First-principles data

Crystal, Space group, Case, Functional, Remark, Effective mass of electrons [m₀]
ZnCdMg2O4, "I-42m, #121", -, r²SCAN+D3(BJ)-ATM, -, 0.28
Cd2MgCl6, "C2/m, #12", "atomically thin sheet, 1L nanosheet", rVV10, -, 0.50
Bi2MgTe4, "R-3m, #166", -, rVV10, -, 0.11
HfZr4SSe9, Cm, -, r²SCAN+D3(BJ), doubtful, 0.53